Computed values

compound	space group	system	method	remark	¹⁷O principal hyperfine coupling constant (smallest in magnitude) [MHz]	¹⁷O HFC principal value Aii (second largest in magnitude) [MHz]	largest-magnitude principal value of the ¹⁷O hyperfine tensor [MHz]	core correction A1c to the ¹⁷O Fermi-contact hyperfine coupling [MHz]
α-Al2O3	-	Mg-Mg pair (Mg_Al–Mg_Al), charge 0, spin 1, about Ci symmetry, nucleus: O with 4 Al at 1.87 to 2.04 Å, 2.51 Å from the atom with the most spin, mean of 2 alike	DFT-HSE06	-	3.24	3.28	-31.2	9.53
monoclinic HfO2	P2_1/c	Ta-Sc pair (Ta_Hf–Sc_Hf), charge -1, spin 1/2, about C1 symmetry, nucleus: O with 1 Ta at 2.02 Å and 2 Hf at 2.07 to 2.12 Å, 2.02 Å from the atom with the most spin	DFT-HSE06	-	-2.65	6.31	8.37	0.70
monoclinic ZrO2	P21/c	Ca on Zr's site next to a vacancy of O, charge +1, spin 1/2, on the O site with 3 Zr at a mean 2.09 Å, about C1 symmetry, nucleus: O with 3 Zr at 2.05 to 2.22 Å, 2.53 Å from the atom with the most spin	DFT-HSE06	this charge is never the stable one	-2.78	-3.36	-52.0	13.8